Computed values

Calculations on gaseous InCl3(py)⁺ (doublet, cation of: trichloro(pyridine)indium) with ωB97X-D3(BJ) yield a maximum bond angle θ(Cl-In-N) of 111 °.